Calculated properties

* BaTiO3 [Amm2], -0.75% biaxial strain in the (010) plane: PBEsol static k value 165.8 [experimental value: unstrained BaTiO3 (orthorhombic perovskite, Amm2): static permittivity = 800 (213 to 268 K, approximate, below 100 MHz)]